{"formula": "a-SiO2 with an OH site density of 4.1 sites/nm²", "case": "MoO2Cl2 adsorbed on a full inhibitor layer of butanoic acid (bound by nPrCOOH + OH* → C4H7O2* + H2O; 3.4 per nm²), in-plane cell area 1.45 nm²", "xc": "optB88-vdW//r2SCAN+rVV10", "remark": "not checked against measurements; one patch of a glass that a learned potential made; the slab has a lower form", "adsorption energy of the intact molecule, negative when bound [eV]": -0.90}